Computed values

We ran r²SCAN on Nd3SbO7 (Cmcm) (remark: has imaginary modes) and found that its electronic dielectric constant is 4.14, its index of refraction is 2.04, its double refraction is 0.029, its sub-bandgap reflectance is 0.116, its electronic polarizability volume is 19.3 Å³ per formula unit and its wavenumber of the highest-lying longitudinal polar phonon is 732 cm^-1.
As measured, Ca2Si2O5(OH)2·H2O (Fdd2) has a refractive index of 1.62 (suolunite, at 589 nm, middle principal value). When suolunite (Ca2Si2O5(OH)2·H2O) is calculated with r²SCAN, the electronic dielectric constant is 2.68, the phonon contribution to the static permittivity is 4.84, the index of refraction is 1.64, the double refraction is 0.010, the sub-bandgap reflectance is 0.058 and the electronic polarizability volume is 14.1 Å³ per formula unit.